DFT results

formula, space group, case, theory, remark, relative lowering of the 300 K lattice thermal conductivity [%], added lattice thermal resistivity Δ(1/κL) at room temperature [m K/kW]
4H-SiC, No. 186, "substitutional gallium on the carbon site (Ga_C), polytype 4H, C h-site, defect charge +2, spin 2S = 3, no carrier-phonon scattering, N_def = 1×10²⁰ cm⁻³, orientational average", r2SCAN + T-matrix and Boltzmann transport, this method missed its lab check on dopants that give free carriers; the defect's scattering is probably a little low; leaves out scattering by the defect's spin or reorientation, 61, 3.7
beta-Ga2O3, No. 12, "substitutional niobium on the gallium site (Nb_Ga), octahedral Ga site, +2 charge state, free-carrier scattering neglected, defect concentration 1×10²⁰ cm⁻³, directionally averaged", PBEsol (partly with r2SCAN force constants) + T-matrix and Boltzmann transport, "the same calculation in r2SCAN missed its lab check on dopants that give free carriers; the defect's scattering is probably a little low; probably a little high, from the phonon mesh", 19, 14
cubic diamond (C), -, "chlorine interstitial defect (Cl_i), q = +1, defect density 1×10²⁰ cm⁻³, without phonon-carrier scattering", HSE06 (partly with r2SCAN force constants) + T-matrix and Boltzmann transport, "the same calculation in r2SCAN missed its lab check on dopants that give free carriers; from a small supercell, whose images affect the defect strongly", 78, 1.4
AlAs, -, "magnesium interstitial defect (Mg_i), q = +2, defect density 1×10²⁰ cm⁻³, without phonon-carrier scattering", r2SCAN + T-matrix and Boltzmann transport, this method missed its lab check on dopants that give free carriers; the defect's scattering is probably a little low, 48, 9.2
BN, F-43m, "interstitial Na, charge +1, no free-carrier scattering, 1e20 defects/cm³", PBEsol (partly with r2SCAN force constants) + T-matrix and Boltzmann transport, the same calculation in r2SCAN missed its lab check on dopants that give free carriers; the defect's scattering is probably a little low, 63, 2.0
zinc-blende GaP, F-43m, "interstitial Mg, charge +2, no free-carrier scattering, 1e20 defects/cm³", PBEsol (partly with r2SCAN force constants) + T-matrix and Boltzmann transport, the same calculation in r2SCAN missed its lab check on dopants that give free carriers; the defect's scattering is probably a little low, 45, 8.3
zinc-blende BP, -, "substitutional carbon on the boron site (C_B), q = +1, defect density 1×10²⁰ cm⁻³, without phonon-carrier scattering", r2SCAN + T-matrix and Boltzmann transport, this method missed its lab check on dopants that give free carriers, 5.2, 0.12
zinc-blende InP, F-43m, "O on P's site, charge +1, no free-carrier scattering, 1e20 defects/cm³", r2SCAN + T-matrix and Boltzmann transport, this method missed its lab check on dopants that give free carriers; the defect's scattering is probably a little low; the change in the bonds probably reaches beyond the atoms calculated, 36, 8.6
MgO, -, "substitutional nickel on the magnesium site (Ni_Mg), q = +2, defect density 1×10²⁰ cm⁻³, without phonon-carrier scattering", r2SCAN + T-matrix and Boltzmann transport, this method missed its lab check on dopants that give free carriers; the defect's scattering is probably a little low, 18, 4.1
rhombohedral ZnInGaO4, No. 160, "substitutional hydrogen on the oxygen site (H_O), ordered model, O site with 1 Ga and 3 Zn neighbors, q = +1, defect density 1e20 cm⁻³, without phonon-carrier scattering, isotropic average", HSE06 (partly with r2SCAN force constants) + T-matrix and Boltzmann transport, "the same calculation in r2SCAN missed its lab check on dopants that give free carriers; the defect's scattering is probably a little low; the real, disordered material conducts heat much less well; probably a little high, from the phonon mesh", 18, 8.6
AlN, -, "substitutional germanium on the aluminum site (Ge_Al), direction-averaged, q = -1, n_def = 1e20 cm⁻³, carrier-phonon scattering not included", r2SCAN + T-matrix and Boltzmann transport, this method missed its lab check on dopants that give free carriers; the defect's scattering is probably a little low, 69, 6.6
alpha-Al2O3, -, "zinc interstitial defect (Zn_i), direction-averaged, q = +2, n_def = 1e20 cm⁻³, carrier-phonon scattering not included", HSE06 (partly with r2SCAN force constants) + T-matrix and Boltzmann transport, the same calculation in r2SCAN missed its lab check on dopants that give free carriers; the defect's scattering is probably a little low, 25, 9.1